Simulation summary

DFT (r2SCAN) predicts that neutral $\mathrm{Va_{Ca}}$ in rhombohedral Ca$_{2}$Y$_{2}$Au$_{3}$ in R$\bar{3}$m (supercell size: 28 atoms) (remark: doubtful: the result may have an error that comes from the set-up or the analysis) has a mean outward displacement of first-shell atoms from the defect site of -0.038 Å.
DFT (r2SCAN) predicts that a neutral Pt vacancy (4-fold site) in Ca2Pt3PdAl4 in P-4m2 (40-atom cell) has a mean outward displacement of first-shell atoms from the defect site of -0.201 Å and a greatest distance moved by any host atom of 0.229 Å.
r²SCAN+D3(BJ) gives neutral $\mathrm{Va_{Sb}}$ (site 1 of 3) in monoclinic Sb$_{3}$AsTe$_{3}$ in C2/m (supercell size: 42 atoms) a mean outward displacement of first-shell atoms from the defect site of 0.424 Å and a greatest distance moved by any host atom of 0.522 Å.
DFT-PBEsol predicts that neutral $\mathrm{S_{Se}}$ (site 2 of 2) in monoclinic Ge$_{6}$S$_{3}$Se$_{2}$Te in Cm (supercell size: 36 atoms) has a mean outward displacement of first-shell atoms from the defect site of -0.051 Å and a greatest distance moved by any host atom of 0.088 Å.